Q: What does HISS + one-dimensional multiphonon theory with HSE06 coupling give for a Sn atom occupying a Ga lattice site complexed with a Mn atom occupying a Ga lattice site (SnGa–MnGa) in wurtzite GaN (P6₃mc, no. 186) (net spin 4 μB at charge +1 and 5 μB at charge 0) (remark: such values missed their lab check badly, and real capture can be far faster)?
A: The σp(T = 300 K) for direct multiphonon capture of a hole at a defect of charge 0 is 6.7e-17 cm².

Task: estimate the r2SCAN + one-dimensional multiphonon theory with HSE06 coupling result for a Co atom occupying a La lattice site (CoLa) in A-La₂O₃ (net spin 3 μB at charge -1 and 2 μB at charge -2, in a metastable form at charge -1) (remark: it has rearranged away from the named sites; a real capture probably passes through an excited state; the host also self-traps holes; other routes probably dominate; such values missed their lab check badly, and real capture can be far faster).
Answer: σp(T = 300 K) for direct multiphonon capture of a hole at a defect of charge -2 6.4e-20 cm²

Q: What does r2SCAN + one-dimensional multiphonon theory with HSE06 coupling give for Mg on Si's site next to Si on C's site in 4H-SiC (P63mc) (on the quasi-cubic site of C and the quasi-cubic site of Si, net spin 0 μB at charge 0 and 1 μB at charge -1) (remark: other routes probably dominate; such values missed their lab check badly, and real capture can be far faster)?
A: The σn(T = 300 K) for direct multiphonon capture of an electron at a defect of charge 0 is 1.2e-21 cm² and the σp(T = 300 K) for direct multiphonon capture of a hole at a defect of charge -1 is 5.1e-19 cm².

Task: estimate the HISS + one-dimensional multiphonon theory with HSE06 coupling result for a N atom occupying an O lattice site (NO) in zircon (ZrSiO₄) (net spin 0 μB at charge +1 and 1 μB at charge 0) (remark: one charge is never the lowest (negative U); the same atoms are lower as another defect; a lower electronic state was found; the carrier changes its orbital on the way; one vibration describes it poorly; other routes probably dominate; such values missed their lab check badly, and real capture can be far faster).
Answer: σp(T = 300 K) for direct multiphonon capture of a hole at a defect of charge 0 8.4e-18 cm²

Task: estimate the DD-r2SCAN + one-dimensional multiphonon theory with HSE06 coupling result for a N atom occupying an O lattice site complexed with a Li atom occupying a Zn lattice site (NO–LiZn) in monoclinic InGaZnO₄ (P2/m, no. 10) (with its cations ordered, on the O site with 2 Ga + 2 Zn neighbours at a mean 1.99 Å, net spin 1 μB at charge +3 and 2 μB at charge +2, in a metastable form at charge +2) (remark: one charge is never the lowest (negative U); from an extrapolated curve; near or past the s-wave limit, so it only shows fast capture; such values missed their lab check badly, and real capture can be far faster).
Answer: σn(T = 300 K) for direct multiphonon capture of an electron at a defect of charge +3 8.2e-12 cm²

Task: estimate the r2SCAN + one-dimensional multiphonon theory with HSE06 coupling result for an As atom occupying an O lattice site (AsO) in wurtzite ZnO (net spin 1 μB at charge 0 and 0 μB at charge -1) (remark: from an extrapolated curve; other routes probably dominate; such values missed their lab check badly, and real capture can be far faster).
Answer: σp(T = 300 K) for direct multiphonon capture of a hole at a defect of charge -1 4.6e-16 cm²

Q: What does HSE06 + one-dimensional multiphonon theory give for Cu on Y's site in cubic Y2O3 (Ia-3) (on the Y site with 6 O neighbours at a mean 2.28 Å, net spin 1 μB at charge -1 and 0 μB at charge -2) (remark: it has rearranged away from the named sites; depends on where the coupling is taken; such values missed their lab check badly, and real capture can be far faster)?
A: The σn(T = 300 K) for direct multiphonon capture of an electron at a defect of charge -1 is 4e-17 cm², the σn(T = 150 K) for direct multiphonon capture of an electron at a defect of charge -1 is 6.4e-18 cm², the σn(T = 450 K) for direct multiphonon capture of an electron at a defect of charge -1 is 1.1e-16 cm², the Cn (300 K, direct multiphonon capture, defect charge q = -1 before capture) is 6.5e-10 cm³/s and the thermal activation energy of σn near 300 K, electron capture at q = -1 is 0.07 eV.

Q: What does HISS + one-dimensional multiphonon theory with HSE06 coupling give for a Li atom occupying an Al lattice site (LiAl) in alpha-Al₂O₃ (net spin 1 μB at charge -1 and 0 μB at charge -2) (remark: the carrier changes its orbital on the way; from an extrapolated curve; near or past the s-wave limit, so it only shows fast capture; such values missed their lab check badly, and real capture can be far faster)?
A: The σp(T = 300 K) for direct multiphonon capture of a hole at a defect of charge -2 is 1.8e-13 cm².